Simulation summary

- Al3NiTi2, (10-10) film, roughly 9 angstroms thick, using the ordered phase's crystallographic axes, outermost aluminum atoms replaced by silicon: DFT-r2SCAN net magnetic moment μ 0.4 μB per atom
- Ca3Mg2Ag [P4/mmm]: PET-OMat-S (machine-learned potential) C44 21.52 GPa, ν_VRH 0.298, polycrystalline longitudinal sound velocity 4.051 km s⁻¹, aggregate shear-wave velocity VS 2.174 km s⁻¹, Debye temperature derived from elastic moduli 234.4 K
- tetragonal B2Ce2PtRh5 [I4/mmm]: DFT-r2SCAN (remark: doubtful: the average over energy may be far from the value at the Fermi level itself, and can even change the other way) N(E) within ~0.4 eV of EF 1.995 states/eV per atom
- orthorhombic ordered Sc0.25In0.25Al0.5N [Pmm2], neutral vacancy on the In sublattice (V_In), 32 atoms per supercell: DFT-PBEsol (remark: doubtful) net spin magnetization integrated over the cell 0.341 μB, largest single-site spin moment (m_max) 0.045 μB
- hexagonal CsIrS2(11-20) surface [P6_3/mmc], 9.4 Å thick film: DFT-PBEsol surface energy σ 0.7 J/m^2
- monoclinic AuNiY [P2_1/c]: DFT (LDA) (remark: doubtful: it includes the strain energy of another functional's geometry) formation enthalpy -0.6 eV atom⁻¹
- rhombohedral Si2TaTi(11-20) surface [R-3m], 5.4 Å thick film: BLYP N(E) within ~0.2 eV of EF 0.933 states/eV per atom
- orthorhombic MoNbP3Ta(010) surface [Amm2], 8.1 Å thick film: DFT-r2SCAN (remark: doubtful: the cells may differ in a second way, such as a distortion that only some of them made, so their differences needn't come from the stated change) workfunction 4.3 eV
- orthorhombic AlO6Sc3 [Cmc2_1], substitutional Cl on the O site (Cl_O) (site 2 of 4), 1 out of 24: DD-r2SCANH calculated largest spacing between adjacent energy levels near the Fermi level 5.687 eV, calculated energy gap between occupied and unoccupied states 0.816 eV, net spin magnetization integrated over the cell 1 μB, largest single-site spin moment (m_max) 0.190 μB
- orthorhombic CuLa2Pt4Si3 [C222]: DFT-HSE06 N(E) within ~0.4 eV of EF 0.382 states/eV per atom
- rhombohedral Al3Cu(11-20) surface [R-3m], 4.2 Å thick film: MS-B86bl N(E) within ~0.2 eV of EF 0.400 states/eV per atom
- hexagonal Cr2NRh [P-6m2], neutral N-on-Cr antisite defect (N_Cr), pure-element reservoirs, 36-atom supercell: DFT-PBEsol E_form 3.5 eV
- triclinic Al6AsPSb4 [P1], neutral Al-on-P antisite defect (Al_P), 48 atoms per supercell: DFT-r2SCAN mean outward relaxation of the nearest neighbours around the defect 0.140 Å, largest displacement magnitude among host-lattice atoms 0.216 Å
- tetragonal Cu2Sc2Sn(100) surface [P4/mbm], 7.1 Å thick film: DFT (LDA) (remark: doubtful) N(E) within ~0.2 eV of EF 0.794 states/eV per atom
- MnSe2O5 [C2/c], (001) surface, 12.7 Å film: HISS net magnetic moment μ 0.6 μB per atom
- hexagonal CoHf3Sb2Zr3 [P-62m]: MACE-MPA-0 (machine-learned potential) C44 84.78 GPa, ν_VRH 0.288
- tetragonal AuPSr [I-4m2], neutral vacancy on the P sublattice (V_P), 30 atoms per supercell: r2SCAN+D3(BJ)-ATM N(E) within ~0.4 eV of EF 0.214 states/eV per atom
- tetragonal CrTa3 [P4/mmm]: DFT-r2SCAN a-axis length 3.157 Å, unit-cell edge length c 6.588 Å
- rhombohedral AsCdGaS [R3m]: AFQMC energy of cohesion 3.130 eV atom⁻¹
- tetragonal AuGeLa2(110) surface [P4/mmm], 10.3 Å thick film: DFT-HSE06 workfunction 3.4 eV
- trigonal Ta4W5 [P-3m1]: DFT-PBEsol N(E) within ~0.2 eV of EF 0.606 states/eV per atom
- orthorhombic Ag2AlCa5 [Fmmm]: vdW-DF-cx N(E) within ~0.4 eV of EF 0.686 states/eV per atom
- tetragonal C2CrTa(110) surface [P4/mmm], 8.6 Å thick film: DFT-PBEsol calculated bandgap energy 0.0 eV
- NaCl-type GaTe, substitutional I on the Te site (I_Te), 1 out of 16: optB88-vdW N(E) within ~0.4 eV of EF 0.399 states/eV per atom
- cubic FeLiNbSn(110) surface [F-43m], 8.6 Å thick film: DFT-PBEsol largest single-site spin moment (m_max) 1.709 μB
- tetragonal LaMgSn [I4/mmm]: DFT (LDA) N(E) within ~0.2 eV of EF 0.545 states/eV per atom
- β-BiF3(100) surface, 6.5 Å thick film: DFT-HSE06 EA 2.5 eV
- BaHg2 [Imma]: DFT (LDA) N(E) within ~0.4 eV of EF 0.633 states/eV per atom
- AlPt8, (100) film, roughly 8 Å in thickness, a {110} face of the cubic parent, outermost platinum substituted with nickel: DFT-HSE06 (remark: doubtful) workfunction 3.9 eV
- orthorhombic Cu13Pd3 [Amm2], neutral Pd-on-Cu antisite defect (Pd_Cu) (site 5 of 7), 32 atoms per supercell: DFT-r2SCAN N(E) within ~0.4 eV of EF 0.309 states/eV per atom
- cubic C6Cr23 [Fm-3m]: WC (remark: doubtful: it includes the strain energy of another functional's geometry) formation enthalpy -0.1 eV atom⁻¹ [measured: formation enthalpy = -364.84 kJ/mol]
- BaTiSe3 [P3m1], (11-20) surface, 6.8 Å film: MS2 EA 3.6 eV